Calculated properties

| Formula | Theory | Remark | Result |
|---|---|---|---|
| PtO2 on MoSe2 | r2SCAN+rVV10 with HSE06 band edges | this method failed a lab check: barrier for holes | VBO (bottom layer − the top layer) 2.44 eV |
| SrTiO3(110) covered by LaGaO3(100) | r2SCAN+rVV10 | - | work of separation (WoS) 3.07 J/m^2; shortest interatomic distance across the interface 1.95 angstrom; interface dipole barrier 0.0497 eV |
| Bi4Se3(0001) covered by LiGa(111) | r2SCAN+rVV10 | - | work of separation (WoS) 0.902 J/m^2; shortest interatomic distance across the interface 2.46 angstrom; CPD -1.96 eV |
| BeTe(001)/Tm interface | r2SCAN | - | interface energy -1.18 J/m^2 |
| Fd-3m Ge(111) on Cccm SrGa2Te4(010) | r2SCAN+rVV10 with HSE06 band edges | - | VBO (film − the substrate) 0.961 eV; CBO (film − the substrate) 0.785 eV |
| Sc3InN(111) covered by hexagonal Co(0001) | r2SCAN+rVV10 | - | work of separation (WoS) 3.94 J/m^2; shortest interatomic distance across the interface 2.47 angstrom; CPD 1.24 eV |
| ScAl3(100)/Mg2NF(100) interface, fit 3 | r2SCAN+rVV10 with HSE06 band edges | this method failed a lab check: a barrier's change between two metals on one substrate | barrier height Φ_Bn 0.778 eV; barrier height Φ_Bp 2.89 eV |
| Fm-3m Pb(100) on I-42m Ag2BaGeS4(001) | r2SCAN+rVV10 | - | shortest interatomic distance across the interface 3.01 angstrom; interface dipole barrier -0.401 eV |
| Cmc21 Bi2GeO5(100) on P2/c GdTaO4(001) | r2SCAN+rVV10 | - | work of separation (WoS) 1.94 J/m^2; shortest interatomic distance across the interface 2.16 angstrom; interface dipole barrier -0.626 eV |
| I4/m Ta4N5(001) on P4132 Mo3Al2C(100) | r2SCAN+rVV10 | - | work of separation (WoS) 3.70 J/m^2; shortest interatomic distance across the interface 1.95 angstrom; CPD -1.43 eV |
| rhombohedral GeTe(11-20)/Ba2TiO4(10-1) heterostructure | r2SCAN+rVV10 with HSE06 band edges | - | VBO (film − the substrate) 3.39 eV; CBO (film − the substrate) -1.67 eV |
| LaCd(100) covered by NdS(100), fit 2 | r2SCAN+rVV10 | - | work of separation (WoS) 1.61 J/m^2; shortest interatomic distance across the interface 2.86 angstrom; CPD -0.282 eV |
| P6/mmm YCu5(0001) on Pm-3m RbCaF3(110) | r2SCAN+rVV10 | - | shortest interatomic distance across the interface 2.13 angstrom; interface dipole barrier 0.929 eV |
| GeSb2Te4(0001)/Al4C3(0001) heterostructure | r2SCAN+rVV10 with HSE06 band edges | - | VBO (film − the substrate) 0.445 eV; CBO (film − the substrate) -1.47 eV |
| YZn(111) covered by Al(111), fit 2 | r2SCAN+rVV10 | - | work of separation (WoS) 2.27 J/m^2; shortest interatomic distance across the interface 2.55 angstrom; CPD 0.296 eV |
| SnO2(100)/MgF2(110) heterostructure | r2SCAN+rVV10 with HSE06 band edges | - | VBO (film − the substrate) 2.06 eV; CBO (film − the substrate) -4.72 eV |
| Sb2S3(100) covered by Sb(0001) | r2SCAN+rVV10 | - | shortest interatomic distance across the interface 3.42 angstrom; interface dipole barrier -0.00374 eV |
| MgPd(110) covered by Ta2N(0001), fit 4 | r2SCAN+rVV10 | - | work of separation (WoS) 3.51 J/m^2; shortest interatomic distance across the interface 2.57 angstrom; CPD 0.952 eV |
| 2D heterostructure MoSe2/MoSSe | r2SCAN+rVV10 | - | interlayer binding energy 17.4 meV/Å²; interface spacing 3.55 angstrom; interfacial dipole step ΔV 0.00516 eV |
| Si/Si0.4375Ge0.53125Sn0.03125 on Si0.25Ge0.75(001) | HSE06 + spin-orbit coupling | - | CBO (second layer − the first layer) 0.546 eV; VBO (first layer − the second layer) -0.287 eV; calculated energy gap of the first layer 0.627 eV; calculated energy gap of the second layer 0.886 eV |
| RuAl(110)/ML Sb2Te3 junction | r2SCAN+rVV10 | the sheet didn't stay whole | work of adhesion W_adh for rigid separation 1.81 J/m^2; interfacial separation d_int 2.40 angstrom; work function Φ of the contact 4.83 eV; change in E_vac after adding the 2D layer -0.320 eV |
| R3m NiS(10-11) on Cmc21 Si2N2O(010) | r2SCAN+rVV10 with HSE06 band edges | this method failed a lab check: a barrier's change between two metals on one substrate | barrier height Φ_Bn 4.77 eV; barrier height Φ_Bp 1.89 eV |
| KBr(100) covered by ZnGeP2(100), fit 2 | r2SCAN+rVV10 | - | work of separation (WoS) 0.171 J/m^2; shortest interatomic distance across the interface 3.29 angstrom; interface dipole barrier 0.376 eV |
| Si(110) covered by NdPO4(010) | r2SCAN+rVV10 | - | work of separation (WoS) 0.758 J/m^2; shortest interatomic distance across the interface 1.78 angstrom; interface dipole barrier -0.903 eV |